Calculated properties

When NiRuGeSi [P2_1] is calculated with SevenNet-0 (machine-learned potential), the lowest optical phonon at the zone centre (negative if imaginary) is 78.91 cm⁻¹.